First-principles data

formula  case  method  remark  shortest Ta–N bond length [Å]  largest bond length d(Ta–N) [Å]  bonded Ta–H distance [Å]  adsorbate–surface Ta–N bond length [Å]  height h above the top non-H atom of the adsorbate-free slab [Å]
beta-Si3N4 (0001) (clean surface)  Ta atom (bonded to 4 N and H, and to N of the surface) of intact adsorbed Ta(NtBu)(NEt2)3, surface coverage 0.67 nm⁻²  r²SCAN+rVV10  the surface is metastable, as it has a lower form  1.75  2.24  2.22  2.46  2.4